Calculated properties

4H-SiC [P6_3mc], Si vacancy complexed with an O atom occupying a C lattice site (VSi–OC), 4H phase, 0 charge state, spin-1 state, on the C h site and the Si k site, near-Cs symmetry | PBEsol on HSE06 geometries | net spin on all the C atoms 1.80 electrons | net spin on all the O atoms 0.01 electrons | net spin on all the Si atoms 0.19 electrons